First-principles data

| Compound | System | Method | Remark | log10 of the permeability coefficient in mol/(m·s·Pa) at infinite dilution and 25 °C, median over 5 simulation cells | log10 of the permeability coefficient in mol/(m·s·Pa) at infinite dilution and 200 °C, median over 5 simulation cells | log10 of the permeability coefficient in mol/(m·s·Pa) at infinite dilution and 400 °C, median over 5 simulation cells |
|---|---|---|---|---|---|---|
| organosilicate glass (SiCOH) with CH3/Si = 1 (Si₂₂C₂₂O₃₃H₆₆ model) | one NO molecule | transition-state theory on r2SCAN on r2SCAN+rVV10 geometries | not checked against measurements; the glass is a bond-switching model; the search can miss sites where the gas takes an electron or reacts; uncertain by an order of magnitude or more; a real film may be far more permeable; in some cells the gas only turns or shifts at the saddle, or the barrier is only a lower bound for its path, or a lower path may be missing, or what the saddle joins is unconfirmed, or the top is approximate, as no saddle converged, or one of the path's saddles is unconfirmed, so the barrier may be too low | -20.5 | -18.4 | -17.2 |